Relaxed structures from a DFT study of Cr at the (21-31) twin boundary in hcp Ru

They can include metastable forms and reference structures, such as a clean host or a free molecule. Learned potentials proposed many of the starting structures, and made any amorphous part.

A periodic cell (CrRu167, net moment 0.6 μB), relaxed in r2SCAN with the first 24 atoms held:
168
Lattice="8.6692 6.1701 0 -6.474 6.1701 0 0 0 24.8674" pbc="T T T"
Ru -2.416 6.273 0.571
Ru 2.632 6.273 0.571
Ru 7.68 6.273 0.571
Ru -1.919 2.56 0.914
Ru 3.129 2.56 0.914
Ru 1.702 8.73 0.914
Ru -0.534 4.715 1.592
Ru 4.514 4.715 1.592
Ru 3.087 10.885 1.592
Ru 0.551 2.303 1.689
Ru -0.875 8.473 1.689
Ru 4.173 8.473 1.689
Ru -2.361 2.955 23.524
Ru 2.687 2.955 23.524
Ru -3.431 5.287 23.465
Ru 1.617 5.287 23.465
Ru 6.665 5.287 23.465
Ru 1.261 9.125 23.524
Ru 0.234 3.251 24.295
Ru -1.192 9.421 24.295
Ru 3.856 9.421 24.295
Ru -5.105 6.892 24.648
Ru -0.057 6.892 24.648
Ru 4.99 6.892 24.648
Ru -3.018 4.411 2.405
Ru 2.03 4.411 2.405
Ru 0.604 10.581 2.405
Ru -4.118 6.793 2.517
Ru 0.93 6.793 2.515
Ru 5.978 6.793 2.515
Ru -0.163 0.362 3.264
Ru -1.59 6.532 3.265
Ru 3.458 6.531 3.264
Ru -1.247 2.757 3.483
Ru 3.8 2.757 3.481
Ru 2.373 8.925 3.481
Ru 1.271 2.465 4.165
Ru -0.157 8.634 4.164
Ru 4.892 8.634 4.165
Ru -4.867 4.869 4.261
Ru 0.18 4.869 4.263
Ru 5.227 4.868 4.263
Ru -2.346 4.579 5
Ru 2.701 4.578 5.001
Ru 1.276 10.747 4.999
Ru -3.412 6.975 5.144
Ru 1.635 6.975 5.141
Ru 6.682 6.974 5.141
Ru 0.535 0.514 5.861
Ru -0.892 6.684 5.865
Ru 4.157 6.683 5.863
Ru -0.541 2.936 6.029
Ru -1.968 9.104 6.029
Ru 3.079 9.101 6.028
Ru 1.986 2.624 6.745
Ru 0.561 8.794 6.74
Ru 5.61 8.793 6.74
Ru -4.144 5.044 6.888
Ru 0.904 5.043 6.891
Ru 5.951 5.041 6.887
Ru -1.618 4.761 7.642
Ru 3.427 4.757 7.641
Ru 2.001 10.929 7.636
Ru -2.673 7.151 7.772
Ru 2.372 7.153 7.767
Ru 7.422 7.152 7.765
Ru -5.21 6.86 8.485
Ru -0.162 6.857 8.49
Ru 4.888 6.856 8.483
Ru 0.176 3.1 8.615
Ru -1.249 9.276 8.605
Ru 3.8 9.276 8.6
Ru -2.319 2.809 9.283
Ru 2.71 2.816 9.305
Ru 1.298 8.979 9.288
Ru -3.458 5.197 9.538
Ru 1.589 5.197 9.55
Ru 6.638 5.188 9.538
Ru -0.928 4.895 10.29
Ru 4.096 4.898 10.28
Ru 2.684 11.077 10.268
Ru -0.55 1.13 10.361
Ru -1.995 7.303 10.38
Ru 3.072 7.29 10.365
Ru -4.497 7.069 11.027
Ru 0.562 7.065 11.036
Ru 5.611 7.06 11.033
Cr 0.885 3.237 11.059
Ru -0.51 9.393 11.089
Ru 4.545 9.399 11.083
Ru -1.671 2.918 11.86
Ru 3.297 2.934 11.884
Ru 1.953 9.098 11.862
Ru -2.804 5.456 12.215
Ru 2.245 5.453 12.209
Ru 7.295 5.457 12.217
Ru -5.479 6.047 13.007
Ru -0.428 6.037 13.004
Ru 4.62 6.052 13.009
Ru 0.586 3.566 13.273
Ru -0.91 9.765 13.345
Ru 4.135 9.768 13.348
Ru -0.874 1.45 14.016
Ru -2.302 7.618 14.023
Ru 2.745 7.624 14.021
Ru -1.929 3.868 14.103
Ru 3.109 3.88 14.133
Ru 1.662 10.038 14.121
Ru 1.614 1.743 14.83
Ru 0.179 7.921 14.831
Ru 5.232 7.925 14.831
Ru -3.762 5.537 14.938
Ru 1.283 5.54 14.932
Ru 6.329 5.546 14.941
Ru -1.245 5.806 15.69
Ru 3.803 5.814 15.696
Ru 2.375 11.979 15.69
Ru -0.157 3.412 15.897
Ru -1.588 9.584 15.917
Ru 3.457 9.582 15.91
Ru -2.684 3.707 16.581
Ru 2.362 3.709 16.59
Ru 0.935 9.878 16.592
Ru -3.021 7.471 16.688
Ru 2.023 7.47 16.685
Ru 7.075 7.473 16.685
Ru 0.929 1.594 17.424
Ru -0.497 7.761 17.426
Ru 4.55 7.765 17.427
Ru -4.479 5.366 17.569
Ru 0.567 5.366 17.569
Ru 5.615 5.369 17.574
Ru -1.958 5.658 18.288
Ru 3.089 5.658 18.29
Ru 1.664 11.829 18.289
Ru -0.879 3.239 18.444
Ru 4.166 3.237 18.456
Ru 2.74 9.407 18.455
Ru 1.635 3.549 19.167
Ru -3.411 3.55 19.164
Ru 0.209 9.72 19.168
Ru -3.756 7.302 19.314
Ru 1.292 7.302 19.315
Ru 6.34 7.303 19.314
Ru 0.191 1.418 20.064
Ru -1.236 7.587 20.066
Ru 3.812 7.588 20.066
Ru -5.23 5.195 20.192
Ru -0.182 5.194 20.191
Ru 4.866 5.195 20.193
Ru -2.699 5.49 20.91
Ru 2.349 5.49 20.912
Ru 7.397 5.49 20.911
Ru -1.611 3.073 21.031
Ru 3.436 3.073 21.032
Ru 2.01 9.243 21.031
Ru 0.885 3.37 21.716
Ru -0.541 9.54 21.716
Ru 4.508 9.54 21.715
Ru -4.453 7.16 21.967
Ru 0.595 7.16 21.967
Ru 5.643 7.16 21.966
Ru -0.497 1.276 22.696
Ru -1.923 7.446 22.697
Ru 3.125 7.446 22.697
Ru -0.886 5.059 22.794
Ru 4.162 5.059 22.796
Ru 2.736 11.229 22.794

A periodic cell (CrRu167, net moment 1 μB), relaxed in r2SCAN with the first 24 atoms held:
168
Lattice="8.6692 6.1701 0 -6.474 6.1701 0 0 0 24.8674" pbc="T T T"
Ru -2.416 6.273 0.571
Ru 2.632 6.273 0.571
Ru 7.68 6.273 0.571
Ru -1.919 2.56 0.914
Ru 3.129 2.56 0.914
Ru 1.702 8.73 0.914
Ru -0.534 4.715 1.592
Ru 4.514 4.715 1.592
Ru 3.087 10.885 1.592
Ru 0.551 2.303 1.689
Ru -0.875 8.473 1.689
Ru 4.173 8.473 1.689
Ru -2.361 2.955 23.524
Ru 2.687 2.955 23.524
Ru -3.431 5.287 23.465
Ru 1.617 5.287 23.465
Ru 6.665 5.287 23.465
Ru 1.261 9.125 23.524
Ru 0.234 3.251 24.295
Ru -1.192 9.421 24.295
Ru 3.856 9.421 24.295
Ru -5.105 6.892 24.648
Ru -0.057 6.892 24.648
Ru 4.99 6.892 24.648
Ru -3.017 4.411 2.405
Ru 2.03 4.411 2.406
Ru 0.604 10.581 2.405
Ru -4.116 6.793 2.515
Ru 0.931 6.792 2.515
Ru 5.979 6.793 2.515
Ru -0.162 0.361 3.265
Ru -1.588 6.531 3.265
Ru 3.46 6.531 3.264
Ru -1.246 2.756 3.481
Ru 3.801 2.756 3.481
Ru 2.376 8.926 3.48
Ru 1.272 2.463 4.166
Ru -0.154 8.633 4.164
Ru 4.895 8.633 4.164
Ru -4.865 4.867 4.262
Ru 0.183 4.867 4.264
Ru 5.23 4.867 4.262
Ru -2.342 4.576 5
Ru 2.705 4.577 4.999
Ru 1.279 10.747 4.998
Ru -3.409 6.974 5.143
Ru 1.638 6.973 5.142
Ru 6.687 6.973 5.142
Ru 0.539 0.512 5.864
Ru -0.888 6.683 5.864
Ru 4.16 6.682 5.863
Ru -0.534 2.934 6.035
Ru -1.964 9.104 6.027
Ru 3.084 9.103 6.025
Ru 1.992 2.622 6.744
Ru 0.565 8.791 6.74
Ru 5.615 8.791 6.741
Ru -4.139 5.042 6.888
Ru 0.908 5.041 6.89
Ru 5.955 5.04 6.887
Ru -1.616 4.759 7.639
Ru 3.432 4.755 7.641
Ru 2.007 10.926 7.637
Ru 2.378 7.147 7.767
Ru 7.427 7.148 7.768
Ru -2.668 7.15 7.769
Ru -5.204 6.859 8.487
Ru -0.155 6.853 8.491
Ru 4.895 6.854 8.482
Ru 0.183 3.102 8.609
Ru -1.245 9.273 8.606
Ru 3.805 9.271 8.6
Ru -2.315 2.806 9.285
Ru 2.729 2.81 9.3
Ru 1.307 8.975 9.286
Ru -3.449 5.188 9.534
Ru 6.645 5.186 9.538
Ru 1.594 5.183 9.55
Ru -0.938 4.905 10.28
Ru 4.11 4.897 10.276
Ru 2.687 11.074 10.266
Ru -0.551 1.12 10.371
Ru -1.977 7.294 10.373
Ru 3.077 7.283 10.362
Ru -4.483 7.07 11.037
Ru 0.569 7.062 11.036
Ru 5.616 7.056 11.033
Ru -0.496 9.389 11.093
Ru 4.549 9.398 11.079
Ru 0.894 3.243 11.15
Ru -1.678 2.917 11.888
Ru 3.361 2.929 11.872
Ru 1.966 9.091 11.862
Ru 7.298 5.446 12.211
Ru -2.816 5.455 12.217
Ru 2.236 5.459 12.224
Ru -0.434 6.005 13.011
Ru -5.484 6.051 13.005
Ru 4.61 6.059 13.007
Ru -0.917 9.779 13.348
Ru 4.126 9.77 13.349
Cr 0.556 3.632 13.377
Ru -0.884 1.449 14.011
Ru -2.309 7.622 14.019
Ru 2.739 7.622 14.023
Ru -1.949 3.88 14.104
Ru 3.083 3.867 14.126
Ru 1.655 10.037 14.121
Ru 1.607 1.76 14.814
Ru 0.173 7.924 14.827
Ru 5.221 7.929 14.837
Ru -3.771 5.547 14.939
Ru 6.327 5.554 14.941
Ru 1.276 5.542 14.954
Ru -1.25 5.809 15.686
Ru 3.797 5.813 15.695
Ru 2.367 11.98 15.693
Ru -0.161 3.42 15.885
Ru -1.594 9.585 15.914
Ru 3.45 9.586 15.912
Ru -2.688 3.709 16.583
Ru 2.356 3.711 16.589
Ru 0.929 9.882 16.591
Ru -3.024 7.474 16.688
Ru 2.019 7.477 16.689
Ru 7.069 7.477 16.683
Ru 0.922 1.597 17.418
Ru -0.506 7.767 17.425
Ru 4.546 7.768 17.427
Ru -4.484 5.369 17.567
Ru 0.559 5.368 17.57
Ru 5.61 5.371 17.573
Ru -1.962 5.659 18.291
Ru 3.084 5.661 18.29
Ru 1.66 11.831 18.288
Ru -0.885 3.241 18.45
Ru 4.162 3.24 18.455
Ru 2.735 9.409 18.454
Ru -3.417 3.552 19.165
Ru 1.63 3.552 19.166
Ru 0.204 9.722 19.167
Ru -3.76 7.304 19.313
Ru 1.287 7.305 19.316
Ru 6.336 7.306 19.314
Ru 0.188 1.42 20.064
Ru -1.24 7.589 20.065
Ru 3.808 7.589 20.066
Ru -5.233 5.197 20.192
Ru -0.186 5.197 20.194
Ru 4.862 5.196 20.193
Ru -2.702 5.492 20.91
Ru 2.346 5.492 20.912
Ru 7.394 5.491 20.911
Ru -1.613 3.075 21.028
Ru 3.434 3.075 21.032
Ru 2.007 9.244 21.031
Ru 0.884 3.371 21.715
Ru -0.542 9.541 21.716
Ru 4.506 9.541 21.715
Ru -4.455 7.161 21.966
Ru 0.593 7.161 21.967
Ru 5.641 7.161 21.966
Ru -0.498 1.277 22.694
Ru -1.924 7.447 22.696
Ru 3.124 7.447 22.697
Ru -0.887 5.059 22.794
Ru 4.161 5.06 22.795
Ru 2.735 11.23 22.795

A periodic cell (CrRu167, net moment 0.7 μB), relaxed in r2SCAN with the first 24 atoms held:
168
Lattice="8.6692 6.1701 0 -6.474 6.1701 0 0 0 24.8674" pbc="T T T"
Ru -2.416 6.273 0.571
Ru 2.632 6.273 0.571
Ru 7.68 6.273 0.571
Ru -1.919 2.56 0.914
Ru 3.129 2.56 0.914
Ru 1.702 8.73 0.914
Ru -0.534 4.715 1.592
Ru 4.514 4.715 1.592
Ru 3.087 10.885 1.592
Ru 0.551 2.303 1.689
Ru -0.875 8.473 1.689
Ru 4.173 8.473 1.689
Ru -2.361 2.955 23.524
Ru 2.687 2.955 23.524
Ru -3.431 5.287 23.465
Ru 1.617 5.287 23.465
Ru 6.665 5.287 23.465
Ru 1.261 9.125 23.524
Ru 0.234 3.251 24.295
Ru -1.192 9.421 24.295
Ru 3.856 9.421 24.295
Ru -5.105 6.892 24.648
Ru -0.057 6.892 24.648
Ru 4.99 6.892 24.648
Ru -3.019 4.411 2.404
Ru 2.03 4.411 2.406
Ru 0.603 10.581 2.405
Ru -4.118 6.793 2.515
Ru 0.93 6.793 2.515
Ru 5.977 6.792 2.514
Ru -0.164 0.361 3.264
Ru -1.59 6.531 3.265
Ru 3.458 6.531 3.264
Ru -1.249 2.756 3.48
Ru 3.8 2.756 3.481
Ru 2.373 8.926 3.48
Ru 1.27 2.464 4.164
Ru -0.156 8.634 4.165
Ru 4.891 8.633 4.164
Ru -4.869 4.867 4.262
Ru 0.179 4.867 4.262
Ru 5.227 4.867 4.263
Ru -2.347 4.578 4.997
Ru 2.701 4.577 5.002
Ru 1.275 10.747 4.999
Ru -3.412 6.974 5.144
Ru 1.635 6.974 5.143
Ru 6.682 6.973 5.141
Ru 0.534 0.512 5.862
Ru -0.892 6.683 5.864
Ru 4.156 6.683 5.864
Ru -0.542 2.934 6.024
Ru -1.967 9.104 6.029
Ru 3.079 9.104 6.026
Ru 1.99 2.622 6.744
Ru 0.56 8.792 6.742
Ru 5.608 8.791 6.74
Ru -4.146 5.041 6.886
Ru 0.904 5.042 6.891
Ru 5.95 5.04 6.889
Ru -1.623 4.758 7.635
Ru 3.429 4.757 7.641
Ru 2 10.925 7.639
Ru 7.418 7.148 7.765
Ru -2.676 7.152 7.772
Ru 2.37 7.151 7.767
Ru -5.209 6.854 8.482
Ru -0.163 6.858 8.489
Ru 4.886 6.85 8.488
Ru 0.174 3.101 8.592
Ru -1.254 9.276 8.61
Ru 3.797 9.269 8.603
Ru -2.323 2.808 9.286
Ru 2.723 2.809 9.296
Ru 1.296 8.977 9.293
Ru -3.458 5.191 9.535
Ru 1.589 5.187 9.531
Ru 6.634 5.182 9.546
Ru -0.947 4.913 10.261
Ru 4.095 4.897 10.3
Ru 2.68 11.072 10.268
Ru -0.558 1.117 10.358
Ru -1.99 7.303 10.388
Ru 3.069 7.285 10.369
Ru -4.494 7.055 11.033
Ru 0.559 7.063 11.037
Ru 5.609 7.061 11.036
Ru 0.892 3.234 11.069
Ru -0.519 9.385 11.107
Ru 4.545 9.397 11.086
Ru -1.67 2.919 11.873
Ru 3.291 2.938 11.947
Ru 1.953 9.093 11.865
Ru -2.798 5.451 12.216
Ru 7.298 5.462 12.219
Ru 2.229 5.458 12.264
Ru -0.419 6.043 13.016
Ru 4.607 6.042 13.019
Ru -5.477 6.051 13.009
Ru 0.567 3.592 13.352
Ru -0.921 9.787 13.357
Ru 4.139 9.774 13.351
Ru -0.871 1.455 14.027
Ru -2.297 7.633 14.04
Ru 2.746 7.624 14.029
Ru -1.94 3.877 14.119
Cr 3.129 3.89 14.141
Ru 1.663 10.041 14.122
Ru 1.625 1.76 14.834
Ru 0.179 7.926 14.831
Ru 5.234 7.929 14.829
Ru -3.759 5.547 14.941
Ru 1.301 5.539 14.93
Ru 6.33 5.551 14.946
Ru -1.242 5.809 15.697
Ru 3.806 5.818 15.689
Ru 2.377 11.983 15.694
Ru -0.158 3.412 15.907
Ru -1.598 9.584 15.898
Ru 3.455 9.586 15.913
Ru -2.682 3.713 16.588
Ru 2.362 3.706 16.573
Ru 0.939 9.882 16.592
Ru -3.022 7.478 16.686
Ru 2.027 7.475 16.69
Ru 7.075 7.477 16.69
Ru 0.931 1.598 17.425
Ru -0.494 7.761 17.425
Ru 4.55 7.768 17.427
Ru -4.48 5.37 17.573
Ru 0.569 5.368 17.573
Ru 5.614 5.37 17.573
Ru -1.958 5.661 18.291
Ru 3.091 5.66 18.287
Ru 1.664 11.83 18.291
Ru -0.878 3.24 18.454
Ru 4.167 3.24 18.451
Ru 2.742 9.411 18.457
Ru -3.413 3.549 19.165
Ru 1.637 3.553 19.165
Ru 0.209 9.721 19.166
Ru -3.755 7.305 19.315
Ru 1.293 7.304 19.315
Ru 6.34 7.304 19.315
Ru 0.19 1.418 20.066
Ru -1.236 7.589 20.066
Ru 3.812 7.588 20.066
Ru -5.229 5.196 20.193
Ru -0.182 5.197 20.192
Ru 4.866 5.195 20.192
Ru -2.697 5.492 20.912
Ru 2.35 5.492 20.912
Ru 7.397 5.491 20.911
Ru -1.611 3.074 21.031
Ru 3.437 3.074 21.032
Ru 2.01 9.244 21.032
Ru 0.888 3.372 21.712
Ru -0.54 9.541 21.717
Ru 4.508 9.54 21.716
Ru -4.453 7.161 21.967
Ru 0.595 7.161 21.967
Ru 5.643 7.161 21.967
Ru -0.496 1.277 22.696
Ru -1.923 7.446 22.696
Ru 3.125 7.447 22.697
Ru -0.886 5.059 22.795
Ru 4.162 5.06 22.796
Ru 2.736 11.23 22.795

A periodic cell (CrRu167, net moment 0.4 μB), relaxed in r2SCAN with the first 24 atoms held:
168
Lattice="8.6692 6.1701 0 -6.474 6.1701 0 0 0 24.8674" pbc="T T T"
Ru -2.416 6.273 0.571
Ru 2.632 6.273 0.571
Ru 7.68 6.273 0.571
Ru -1.919 2.56 0.914
Ru 3.129 2.56 0.914
Ru 1.702 8.73 0.914
Ru -0.534 4.715 1.592
Ru 4.514 4.715 1.592
Ru 3.087 10.885 1.592
Ru 0.551 2.303 1.689
Ru -0.875 8.473 1.689
Ru 4.173 8.473 1.689
Ru -2.361 2.955 23.524
Ru 2.687 2.955 23.524
Ru -3.431 5.287 23.465
Ru 1.617 5.287 23.465
Ru 6.665 5.287 23.465
Ru 1.261 9.125 23.524
Ru 0.234 3.251 24.295
Ru -1.192 9.421 24.295
Ru 3.856 9.421 24.295
Ru -5.105 6.892 24.648
Ru -0.057 6.892 24.648
Ru 4.99 6.892 24.648
Ru -3.015 4.408 2.406
Ru 2.034 4.408 2.406
Ru 0.608 10.578 2.407
Ru -4.112 6.79 2.515
Ru 0.935 6.79 2.515
Ru 5.984 6.79 2.517
Ru -0.155 0.357 3.269
Ru -1.582 6.526 3.265
Ru 3.466 6.526 3.265
Ru -1.241 2.751 3.482
Ru 3.807 2.751 3.482
Ru 2.381 8.92 3.482
Ru 1.28 2.456 4.163
Ru -0.146 8.626 4.165
Ru 4.903 8.626 4.165
Ru -4.857 4.86 4.263
Ru 0.19 4.86 4.263
Ru 5.238 4.86 4.263
Ru -2.333 4.569 5
Ru 2.714 4.57 4.999
Ru 1.288 10.739 4.999
Ru -3.399 6.965 5.141
Ru 1.648 6.966 5.142
Ru 6.695 6.965 5.144
Ru 0.549 0.503 5.865
Ru -0.876 6.674 5.863
Ru 4.17 6.672 5.865
Ru -0.525 2.923 6.027
Ru -1.952 9.095 6.028
Ru 3.097 9.093 6.029
Ru 2.005 2.61 6.739
Ru 0.58 8.779 6.742
Ru 5.628 8.778 6.744
Ru -4.125 5.027 6.889
Ru 0.921 5.028 6.889
Ru 5.971 5.029 6.889
Ru -1.598 4.744 7.641
Ru 3.447 4.744 7.642
Ru 2.023 10.914 7.639
Ru -2.656 7.137 7.767
Ru 2.395 7.136 7.768
Ru 7.441 7.132 7.772
Ru -5.182 6.847 8.484
Ru -0.137 6.839 8.485
Ru 4.91 6.838 8.487
Ru 0.204 3.092 8.604
Ru -1.227 9.258 8.609
Ru 3.823 9.261 8.607
Ru -2.289 2.788 9.29
Ru 2.745 2.78 9.284
Ru 1.329 8.962 9.292
Ru -3.435 5.183 9.548
Ru 1.613 5.162 9.546
Ru 6.663 5.168 9.538
Ru -0.929 4.888 10.282
Ru 4.123 4.876 10.282
Ru 2.714 11.063 10.276
Ru -0.496 1.098 10.396
Ru -1.963 7.272 10.369
Ru 3.098 7.271 10.367
Cr -4.439 7.044 11.003
Ru 0.59 7.046 11.028
Ru 5.64 7.045 11.031
Ru 0.947 3.167 11.095
Ru -0.484 9.376 11.103
Ru 4.573 9.378 11.093
Ru -1.652 2.907 11.861
Ru 3.364 2.881 11.868
Ru 1.973 9.083 11.862
Ru 2.254 5.446 12.209
Ru 7.309 5.442 12.207
Ru -2.823 5.461 12.201
Ru -5.473 6.144 12.904
Ru -0.46 6.09 12.996
Ru 4.601 6.078 13
Ru 0.482 3.644 13.343
Ru -0.939 9.799 13.343
Ru 4.096 9.823 13.342
Ru -0.894 1.473 14.02
Ru -2.324 7.642 14.035
Ru 2.726 7.64 14.023
Ru -1.988 3.887 14.114
Ru 3.065 3.886 14.118
Ru 1.63 10.049 14.118
Ru 1.586 1.781 14.829
Ru 0.16 7.95 14.833
Ru 5.205 7.949 14.826
Ru -3.798 5.575 14.923
Ru 1.255 5.571 14.943
Ru 6.307 5.569 14.945
Ru -1.277 5.824 15.695
Ru 3.775 5.826 15.694
Ru 2.349 11.995 15.693
Ru -0.188 3.43 15.902
Ru -1.613 9.6 15.908
Ru 3.434 9.599 15.902
Ru -2.71 3.728 16.585
Ru 2.338 3.726 16.587
Ru 0.913 9.895 16.593
Ru -3.045 7.49 16.691
Ru 2.005 7.491 16.69
Ru 7.052 7.492 16.686
Ru 0.907 1.611 17.422
Ru -0.519 7.779 17.425
Ru 4.529 7.781 17.422
Ru -4.5 5.385 17.567
Ru 0.546 5.383 17.57
Ru 5.594 5.385 17.569
Ru -1.976 5.672 18.288
Ru 3.072 5.672 18.289
Ru 1.649 11.842 18.281
Ru -0.898 3.252 18.453
Ru 4.149 3.252 18.454
Ru 2.725 9.421 18.454
Ru -3.428 3.563 19.165
Ru 1.619 3.563 19.166
Ru 0.193 9.733 19.166
Ru -3.771 7.314 19.314
Ru 1.277 7.314 19.315
Ru 6.325 7.314 19.312
Ru 0.178 1.427 20.065
Ru -1.249 7.597 20.065
Ru 3.8 7.597 20.066
Ru -5.242 5.204 20.191
Ru -0.194 5.204 20.193
Ru 4.854 5.204 20.193
Ru -2.709 5.497 20.911
Ru 2.339 5.497 20.911
Ru 7.387 5.497 20.911
Ru -1.621 3.081 21.03
Ru 3.427 3.081 21.031
Ru 2.001 9.251 21.03
Ru 0.879 3.376 21.716
Ru -0.547 9.546 21.716
Ru 4.5 9.546 21.715
Ru -4.46 7.165 21.967
Ru 0.588 7.165 21.967
Ru 5.636 7.165 21.967
Ru -0.501 1.28 22.694
Ru -1.927 7.449 22.695
Ru 3.12 7.45 22.694
Ru -0.889 5.062 22.795
Ru 4.159 5.063 22.794
Ru 2.732 11.233 22.794

A periodic cell (CrRu167, net moment 1 μB), relaxed in r2SCAN with the first 24 atoms held:
168
Lattice="8.6692 6.1701 0 -6.474 6.1701 0 0 0 24.8674" pbc="T T T"
Ru -2.416 6.273 0.571
Ru 2.632 6.273 0.571
Ru 7.68 6.273 0.571
Ru -1.919 2.56 0.914
Ru 3.129 2.56 0.914
Ru 1.702 8.73 0.914
Ru -0.534 4.715 1.592
Ru 4.514 4.715 1.592
Ru 3.087 10.885 1.592
Ru 0.551 2.303 1.689
Ru -0.875 8.473 1.689
Ru 4.173 8.473 1.689
Ru -2.361 2.955 23.524
Ru 2.687 2.955 23.524
Ru -3.431 5.287 23.465
Ru 1.617 5.287 23.465
Ru 6.665 5.287 23.465
Ru 1.261 9.125 23.524
Ru 0.234 3.251 24.295
Ru -1.192 9.421 24.295
Ru 3.856 9.421 24.295
Ru -5.105 6.892 24.648
Ru -0.057 6.892 24.648
Ru 4.99 6.892 24.648
Ru -3.016 4.41 2.405
Ru 2.032 4.41 2.405
Ru 0.606 10.58 2.405
Ru -4.115 6.792 2.514
Ru 0.933 6.792 2.514
Ru 5.981 6.792 2.514
Ru -0.159 0.36 3.264
Ru -1.585 6.53 3.264
Ru 3.463 6.53 3.264
Ru -1.243 2.755 3.481
Ru 3.805 2.755 3.48
Ru 2.379 8.925 3.48
Ru 1.277 2.462 4.164
Ru -0.149 8.631 4.164
Ru 4.899 8.631 4.163
Ru -4.861 4.865 4.261
Ru 0.187 4.866 4.262
Ru 5.234 4.866 4.262
Ru -2.338 4.576 4.998
Ru 2.71 4.575 4.998
Ru 1.284 10.746 4.998
Ru -3.404 6.972 5.141
Ru 1.644 6.972 5.141
Ru 6.692 6.972 5.141
Ru 0.545 0.511 5.862
Ru -0.882 6.681 5.862
Ru 4.166 6.68 5.862
Ru -0.531 2.931 6.026
Ru -1.958 9.101 6.026
Ru 3.091 9.101 6.026
Ru 1.999 2.619 6.74
Ru 0.573 8.789 6.739
Ru 5.621 8.789 6.74
Ru -4.132 5.038 6.886
Ru 0.916 5.039 6.886
Ru 5.964 5.038 6.887
Ru -1.606 4.753 7.637
Ru 3.44 4.754 7.637
Ru 2.015 10.923 7.637
Ru -2.661 7.147 7.767
Ru 2.387 7.147 7.765
Ru 7.435 7.147 7.765
Ru -5.193 6.852 8.483
Ru -0.146 6.851 8.485
Ru 4.903 6.852 8.483
Ru 0.194 3.099 8.608
Ru -1.234 9.27 8.604
Ru 3.815 9.269 8.604
Ru -2.304 2.803 9.289
Ru 2.739 2.805 9.291
Ru 1.318 8.972 9.288
Ru -3.44 5.183 9.537
Ru 1.607 5.185 9.54
Ru 6.656 5.183 9.537
Ru -0.926 4.9 10.269
Ru 4.124 4.898 10.267
Ru 2.697 11.069 10.268
Ru -0.534 1.114 10.365
Ru -1.963 7.284 10.367
Ru 3.086 7.284 10.366
Ru -4.469 7.06 11.034
Ru 0.577 7.057 11.037
Ru 5.629 7.058 11.033
Ru 0.933 3.231 11.101
Ru -0.49 9.392 11.094
Ru 4.56 9.392 11.094
Ru -1.653 2.919 11.872
Ru 3.386 2.921 11.868
Ru 1.963 9.093 11.864
Ru -2.798 5.45 12.221
Ru 2.253 5.453 12.216
Ru 7.304 5.454 12.219
Ru -5.478 6.057 13.008
Ru -0.434 6.051 13.012
Ru 4.613 6.066 13.004
Ru 0.511 3.58 13.384
Ru -0.928 9.785 13.35
Ru 4.119 9.78 13.352
Ru -0.889 1.451 14.038
Ru -2.31 7.628 14.022
Ru 2.731 7.622 14.027
Ru -1.953 3.865 14.136
Ru 3.077 3.871 14.126
Ru 1.651 10.038 14.126
Ru 1.593 1.759 14.847
Ru 0.164 7.927 14.836
Ru 5.218 7.929 14.838
Ru 1.266 5.545 14.946
Ru 6.314 5.549 14.947
Ru -3.768 5.539 14.955
Ru -1.26 5.804 15.7
Ru 3.783 5.812 15.7
Ru 2.358 11.984 15.696
Cr -0.189 3.42 15.931
Ru -1.603 9.583 15.914
Ru 3.441 9.59 15.914
Ru -2.697 3.716 16.59
Ru 2.335 3.706 16.59
Ru 0.921 9.882 16.596
Ru -3.045 7.482 16.692
Ru 2.013 7.475 16.692
Ru 7.064 7.481 16.681
Ru 0.915 1.607 17.417
Ru -0.511 7.767 17.43
Ru 4.538 7.768 17.429
Ru -4.493 5.374 17.574
Ru 0.546 5.367 17.572
Ru 5.603 5.373 17.573
Ru -1.967 5.661 18.291
Ru 3.078 5.662 18.291
Ru 1.652 11.835 18.292
Ru -0.886 3.248 18.445
Ru 4.155 3.244 18.458
Ru 2.73 9.412 18.457
Ru -3.421 3.552 19.168
Ru 1.623 3.554 19.165
Ru 0.199 9.724 19.17
Ru -3.763 7.305 19.316
Ru 1.283 7.305 19.315
Ru 6.332 7.307 19.315
Ru 0.181 1.421 20.066
Ru -1.246 7.592 20.065
Ru 3.805 7.59 20.067
Ru -5.238 5.198 20.194
Ru -0.189 5.197 20.195
Ru 4.858 5.198 20.196
Ru -2.705 5.491 20.914
Ru 2.342 5.492 20.913
Ru 7.391 5.493 20.912
Ru -1.617 3.075 21.034
Ru 3.43 3.075 21.032
Ru 2.003 9.243 21.03
Ru 0.881 3.372 21.717
Ru -0.546 9.542 21.718
Ru 4.502 9.541 21.717
Ru -4.457 7.162 21.969
Ru 0.59 7.162 21.969
Ru 5.638 7.161 21.969
Ru -0.499 1.277 22.697
Ru -1.926 7.447 22.698
Ru 3.122 7.446 22.697
Ru -0.888 5.061 22.797
Ru 4.159 5.06 22.797
Ru 2.733 11.23 22.796
